DFT results

With SevenNet-0 (machine-learned potential), we obtain for neutral antisite tin on the selenium sublattice (SnSe) (next to 3 In and 1 Mg) in rhombohedral In₄SnMgSe₈ in R3m, rhombohedral (relative to the pure elements, supercell of 28 atoms) a formation energy E_f of 1.55 eV.